Computed values

Measurements on unstrained Ag5SbS4 (stephanite, Cmc21) find a density of 6.2 g/cm³ (specific gravity of mineral).
Task: estimate the DFT (r2SCAN) result for Ag5SbS4 (space group C2/m) (uniaxial strain ∥ [100]: +1%).
Answer: lattice constant a 16.21 Å, lattice constant b 3.901 Å, lattice constant c 6.562 Å, density 6.502 g/cm³, mean distance to the nearest neighbour 2.576 Å and shortest distance from S to its first shell of neighbours 2.497 Å

Task: estimate the DFT (PBEsol) result for RuNiCu (space group Imm2).
Answer: density of states within about 0.2 eV of the Fermi level 1.507 states/eV per atom and mean Fermi velocity 2.055 10⁵ m/s

Task: estimate the hybrid DFT (HSE06) result for GaAlLi2K4P4 (space group I222) (+1.5% equibiaxial strain in (001)).
Answer: theoretical band gap 2.36 eV

Task: estimate the DFT (r2SCAN) result for U4Ir4TlIn (space group P4/m) (+0.75% biaxial strain in the (001) plane).
Answer: density of states within about 0.2 eV of the Fermi level 1.205 states/eV per atom, spin polarisation near the Fermi level 46.21 % and largest spin moment on one atom 1.829 μB

Task: estimate the hybrid DFT (HSE06) result for HgZn2MgTe4 (space group I-4).
Answer: theoretical band gap 1.70 eV

Q: What does optPBE-vdW give for AlLiMg2Te4 (space group I-42m)?
A: The energy of formation is -0.86 eV/atom.

Task: estimate the hybrid DFT (HSE06) result for Cr4ZrSe8 (space group P-3m1) (+2.25% biaxial strain in the (0001) plane).
Answer: net moment 0.91 μB/atom

Q: What does vdW-DF-C09 give for Zr2CoNi (space group Amm2) (-3% uniaxial strain along [001])?
A: The density of states within about 0.2 eV of the Fermi level is 0.828 states/eV per atom and the mean Fermi velocity is 3.110 10⁵ m/s.